{"formula": "Tl2NpF6", "sg": "P4_2/mnm, tetragonal", "xc": "r²SCAN+U", "sizes of spin moments (with spin-orbit coupling, Np) [μB]": 2.46, "net spin moment (with spin-orbit coupling) [μB per formula unit]": 2.87}
{"formula": "Zn3Ga3Al", "sg": "P63/m", "xc": "r2SCAN", "states at the Fermi level [per eV per atom]": 0.35}
{"formula": "BaZnSnS4", "sg": "Fdd2", "xc": "r²SCAN+rVV10", "gap slope with pressure [meV/GPa]": 23.0, "theoretical gap slope with log volume [eV]": -0.87, "theoretical least direct gap slope with log volume [eV]": -0.87, "hydrostatic bulk modulus [GPa]": 37.9}
{"formula": "Ru2OF5", "sg": "P3_121, trigonal", "xc": "r2SCAN", "electron density of states mass [m_e]": 5.5, "effective density of conduction states at 300 K [per cm³]": 3.2e+20, "distance to the next conduction band of its spin [eV]": 0.01, "distance to the conduction bottom of the other spin [eV]": 0.02, "hole mass [m_e]": 9.4, "hole density of states mass [m_e]": 7.2}
{"formula": "ScMgZr2N", "sg": "P4/mmm, tetragonal", "xc": "r2SCAN", "bulk modulus [GPa]": 120}
{"formula": "RbHgMnBr5", "sg": "C2/c, monoclinic", "xc": "r²SCAN+U+rVV10", "mean Bader charge (Rb) [e]": 0.86, "mean Bader charge (Hg) [e]": 0.78, "mean Bader charge (Mn) [e]": 1.31, "mean Bader charge (Br) [e]": -0.59}
{"formula": "SrFeRuGe2", "sg": "I-4m2", "xc": "r2SCAN", "wavelength (dip in reflectance) [nm]": 610, "reflectance (dip in reflectance) [%]": 45}
{"formula": "Y2Co2Si", "sg": "C2/c, monoclinic", "xc": "r2SCAN", "field gradient Vzz (Y) [×10²¹ V/m²]": 7.79, "field gradient's asymmetry (Y)": 0.88, "field gradient Vzz (Co) [×10²¹ V/m²]": -0.92, "field gradient's asymmetry (Co)": 0.22, "quadrupole coupling size (Co) [MHz]": 9.36, "highest NQR line (Co) [MHz]": 2.00}
{"formula": "Y2PtSi3", "sg": "Fmmm, orthorhombic", "xc": "r2SCAN", "bulk modulus [GPa]": 117}
{"formula": "ZrPd9Sn2", "sg": "P4/mmm, tetragonal", "xc": "r2SCAN", "states at Fermi level with spin-orbit coupling [per eV per atom]": 0.21}
{"formula": "Y2MgAg3", "sg": "P-3m1, trigonal", "xc": "r2SCAN", "unscreened plasma energy of free electrons [eV]": 3.61, "least unscreened plasma energy over polarisations [eV]": 3.47, "lowest plasmon [eV]": 11.47, "plasmonic quality −ε1/ε2 at 633 nm": 0.71, "sunlight absorbed by an opaque piece [%]": 35, "daylight through a 10 nm film [%]": 49}
{"formula": "indium sulfide (In2S3)", "sg": "Fddd, orthorhombic", "xc": "r2SCAN", "electrons per atom (filled shells, In 5s)": 0.9, "band centre from the valence band top (filled shells, In 5s) [eV]": -5.56, "electrons per atom (filled shells, In 5p)": 1.5, "electrons per atom (filled shells, S 3p)": 4.6, "band centre from the valence band top (filled shells, S 3p) [eV]": -1.93}
{"formula": "La2Pd4ZnSi3", "sg": "P-4m2, tetragonal", "xc": "r2SCAN", "states at the Fermi level [per eV per atom]": 0.49}
{"formula": "silicon diselenide (SiSe2)", "sg": "Cmc2_1, orthorhombic", "xc": "r²SCAN+rVV10", "electron effective mass [m_e]": 0.31}
{"formula": "RbScW2O8", "sg": "P-3m1", "xc": "HSE06", "theoretical least direct gap [eV]": 5.82, "theoretical band gap with spin-orbit coupling [eV]": 5.70, "theoretical least direct gap with spin-orbit coupling [eV]": 5.77}
{"formula": "C4H5CdN3O6", "sg": "P2_1/c, monoclinic", "xc": "r²SCAN+rVV10", "electron effective mass [m_e]": 14.00}